| Compound | Symmetry | Case | Functional | Remark | Result |
|---|---|---|---|---|---|
| amorphous indium-gallium oxide (3:1 In:Ga) | - | O atom (neighbours Ga at 1.90 Å (which has 6 O), In at 2.15 Å (5 O), In at 2.29 Å (6 O)), quenched structure 6, no defects, broadening of 1 eV, energy axis shifted so the ZnO peak matches experiment | LAK with a full core hole on r2SCAN geometries | not checked against measurements; a learned potential made the glass | oxygen K-edge photoabsorption cross section at peak 1 of 4 0.70 Mb; O K-edge absorption cross section at the 2nd of 4 peaks 0.76 Mb; oxygen K-edge X-ray absorption cross section at peak 3 of 4 0.81 Mb; cross section at the 4th of 4 maxima in the O K-edge XANES 0.47 Mb |
| the aqueous cleavage of the Si-N bond of Si(OH)3-NH2 (a cluster model of silicon nitride) by HF2⁻ | - | 2 further explicit waters, etchant at 1 mol/L, associative path | DLPNO-CCSD(T)/CBS//B3LYP-D4 plus ωB97M-V/SMD solvation | this method missed its lab check; ωB97M-V's Si-N barriers are far below those from measured etch rates | overall free-energy barrier ΔG‡ (25 °C, largest climb from the reactants or any earlier minimum) 46.7 kJ mol⁻¹; log10 of the Eyring rate constant per bond (s⁻¹) at 25 °C and 1 M etchant 4.6 |
| diamond cubic Si | Fd3̄m, No. 227 | Ge_Si–Siᵢ pair, overall spin moment 1 μB when the defect charge is +1, 0 μB when it is 0, metastable arrangement when it is +1 | DFT-HSE06 | it has rearranged away from the named sites; one charge is never the lowest (negative U) | generalized coordinate change ΔQ, charge states +1/0 4.48 amu^½ Å; ΔR_max between charge states +1 and 0 0.59 Å |
| one H substituting for O in amorphous In-Ga-Sn oxide (In:Ga:Sn = 1:1:1) | - | site mean | HISS | a learned potential made the glass; not checked against measurements; leaves out levels buried in the valence band, so may be too shallow; some of its traps are shallow in r2SCAN, and may ionise in a larger cell | occupied Kohn-Sham defect level with respect to the conduction band edge, charge -1 -1.29 eV |
| non-crystalline HfO₂ carrying 6.7 OH per nm² of surface | - | F atom (in CHF2; bonded to C, and to Hf of the surface) of reacted CF2 (turned into CHF2 (with H from the slab, on Hf and O)), θ = 0.84 nm⁻² | r2SCAN+rVV10 | one small patch, and a learned potential made the glass; other products may be lower | length of the F–C bond 1.46 Å; d(F–Hf_surf) 2.46 Å; height z (z = 0 at the top heavy atom of the adsorbate-free surface) -0.8 Å |
| reaction SiH3CH3* → CH3* + SiH3* on Ru/Si-terminated CsCl-type RuSi(110) precovered with 8.2 CH3 per nm² | - | slab cell with a surface area of 0.97 nm² | harmonic transition-state theory on optB88-vdW//rev-vdW-DF2 | the same calculation in rev-vdW-DF2 missed its lab check on clean surfaces' barriers; the surface itself rearranges; the layer rearranges into a higher form than its reference, and a lower one may exist; the saddle has no imaginary mode on a rigid slab; the saddle is mainly another motion than the bond's breaking | decadic logarithm of the forward rate coefficient in s⁻¹ at 200 °C -11.3; decadic logarithm of the forward rate coefficient in s⁻¹ at 300 °C -7.2; decadic logarithm of the forward rate coefficient in s⁻¹ at 400 °C -4.4; log10 of the reverse rate constant in s⁻¹ at 300 °C, per site at unit coverages 2.7 |
| β-Si3N4(0001) with 6.0 NH2 and 6.0 NH per nm² | - | Si atom (in a molecule with no bond to the surface; bonded to 3 O and C) of intact adsorbed Si(nPr)(OMe)3, coverage 0.67 per nm² | r2SCAN on r2SCAN+rVV10 geometries | - | Si Bader charge (ground state) 3.09 e; Si Bader charge (core-hole state, incl. hole charge) 2.92 e; core-hole-induced increase in the adsorbate's Bader electron count (overestimates CT) 0.05 |
| the Σ3 (112)[1-10] symmetric tilt grain boundary in fcc Ir | - | pulled along its normal at 0 K with the lateral lattice held, 32-site bicrystal 2.7 Å across at its narrowest with boundaries 13 Å apart | DFT-PBEsol | not checked against measurements | ITS change from bulk (same loading direction, primitive cell) -25.9 % |
| Al3Hf | I4/mmm | free-standing 2.88 nm thick (001) film, D022 structure, 13 atomic layers, both faces Al-terminated, 300 K, current along [010] | PBEsol on rescaled r2SCAN geometries | not checked against measurements | ballistic Landauer conductance per width 15.7 G₀/nm; ballistic Landauer conductance per cross-sectional area G/A 0.424 ×10¹⁵ S/m²; (G_bal/A)/(G_bal/A)_bulk 0.815; ratio of electrical conductivity to that of the bulk for a common constant relaxation time 0.659 |
| bare (1̄11) surface of monoclinic ZrO₂ | - | surface Zr atom (bonded to 6 O, and to O of the adsorbate; 0.8 Å below the adsorbate-free surface's top heavy atom) beside adsorbed atomic O, θ = 0.75 nm⁻² | PBEsol ΔSCF on r2SCAN+rVV10 geometries | its lab check passed, but had no case like this; its calibration, in a metal, may not carry over; less sure for a transition metal in a compound | E_B(Zr 3d5/2) (adsorbate-free surface E_vac = 0, calibrated to one experimental line) 186.32 eV |
| a single Zn adatom at a B step (with a triangular microfacet) of Cu(111) | - | - | DFT-PBEsol | the same calculation in r2SCAN+rVV10 missed its lab check on metal adatoms | energy change on adsorbing a free atom at the step's foot (negative if bound) -2.045 eV |
| AlN(101̄0):F,H (F on each top Al, H on each top N) | - | recoil ejection of N from the surface, N recoil perpendicular to and away from the surface, site 2.47 Å below the outermost atom, 4 N–Al surface bonds, cell area 0.93 nm², 0 K | HSE06 on r2SCAN geometries | not checked against measurements | unrelaxed binding energy of N (cost of removal as a neutral atom, all atoms fixed) 11.60 eV |